Compound; Space group; System; Method; Result
4H-SiC; P63mc; interstitial C next to interstitial N, 4H polytype, charge -1, C1 symmetry, local vibrational mode: the 7th highest of 7, mostly of atoms other than the defect's N and C, in a phonon gap; r²SCAN; "fractional contribution to the mode kinetic energy from a C atom in the neighbourhood of the defect 0.36; modal kinetic energy fraction (one C at 1.51 Å from the defect C) 0.17; fractional contribution to the mode kinetic energy from a Si neighbour 1.93 Å away from the C of the defect 0.15; fraction of the mode's kinetic energy localized on the defect's C atom 0.05; fractional contribution to the mode kinetic energy from a C neighbour 1.45 Å away from the N of the defect 0.02"
Si; -; (O_i + Te_Si) complex, charge +2, C1 but nearly Cs symmetry, local vibrational mode: the highest of 2, an asymmetric Si-O-Si stretch; r²SCAN; "fraction of the mode's kinetic energy localized on the defect's O atom 0.80; fractional contribution to the mode kinetic energy from a Si neighbour 1.59 Å away from the O of the defect 0.13; fractional contribution to the mode kinetic energy from a Si neighbour 1.63 Å away from the O of the defect 0.07; angle between ⟨111⟩ and the displacement of the defect O atom 5 degrees"